First-principles data

Compound; Space group; System; Theory; Result
ZrTiSn₂S₈; -; two-dimensional (2D) nanosheet, +1.5% biaxial strain in its plane; LDA; "elastic strain energy 4.590 meV per atom; mean in-plane stress (σxx + σyy)/2 (negative in compression) 1.253 N/m"
Pb₂STe; C2/m; +3% uniaxial strain along [001]; PET-OMat-S (machine-learned potential); "elastic strain energy 3.808 meV per atom; uniaxial stress (+ tensile, − compressive) 1.348 GPa"
NaW₇; P4̄m2; +3% biaxial strain in the (110) plane, other dimensions held; PET-OMAD-S (machine-learned potential); "elastic strain energy 45.66 meV per atom; mean in-plane stress σ∥ (positive = tensile) 14.25 GPa"
MgCdSn2O6; R3; +1% uniaxial strain along [1-100]; MACE-MPA-0 (machine-learned potential); "elastic strain energy 0.720 meV per atom; uniaxial stress (+ tensile, − compressive) 1.843 GPa"
Ga₄Sb₃P; P4̄3m; +0.5% biaxial strain in the (001) plane; PET-OMat-S (machine-learned potential); "elastic strain energy 0.359 meV per atom; mean in-plane stress σ∥ (positive = tensile) 0.406 GPa"
hexagonal close-packed elemental ruthenium; -; -1.2% biaxial strain in the (11-20) plane; MACE-MPA-0 (machine-learned potential); "elastic strain energy 9.591 meV per atom; mean in-plane stress σ∥ (positive = tensile) -9.424 GPa"
SnSi3C2Ge2; Pm; +1.2% shear strain between [001] and [010]; r²SCAN; "elastic strain energy 0.480 meV per atom; shearing stress (τ) 0.802 GPa"
dicesium tin hexaiodide; Fm3̄m; -0.75% uniaxial strain along [111]; PET-OMat-S (machine-learned potential); "elastic strain energy 0.085 meV per atom; uniaxial stress (+ tensile, − compressive) -0.078 GPa"
Zn₃GeO₄; R3m; +1% biaxial strain in the (0001) plane; vdW-DF2; "elastic strain energy 1.843 meV per atom; mean in-plane stress σ∥ (positive = tensile) 2.078 GPa"
HAlO₂; Cmc2₁; +0.8% biaxial strain in the (010) plane; PBE+D3(BJ); "elastic strain energy 1.022 meV per atom; mean in-plane stress σ∥ (positive = tensile) 2.966 GPa"
zirconium silicon sulfide; P4/nmm; +1.2% biaxial strain in the (001) plane; GGA-PBE; "elastic strain energy 4.170 meV per atom; mean in-plane stress σ∥ (positive = tensile) 3.236 GPa"
InGaSeTe; P3m1; +3.6% shear strain between [11-20] and [1-100]; PET-OMat-S+D3(BJ) (machine-learned potential); "elastic strain energy 2.636 meV per atom; shearing stress (τ) 0.798 GPa"
SnSi₃; P3m1; +2.4% uniaxial strain along [1-100]; LDA; "elastic strain energy 5.193 meV per atom; uniaxial stress (+ tensile, − compressive) 3.171 GPa"
Bi4O4SeTe; C2/m; +3% uniaxial strain along [001]; MACE-MPA-0 (machine-learned potential); "elastic strain energy 4.918 meV per atom; uniaxial stress (+ tensile, − compressive) 2.626 GPa"
ZrNb₃; Cmmm; +1.2% biaxial strain in the (001) plane; PET-OMat-S (machine-learned potential); "elastic strain energy 2.155 meV per atom; mean in-plane stress σ∥ (positive = tensile) 1.488 GPa"
Hf₂SnSiO₈; I4̄m2; +2% biaxial strain in the (100) plane; GGA-PBE; "elastic strain energy 8.147 meV per atom; mean in-plane stress σ∥ (positive = tensile) 5.857 GPa"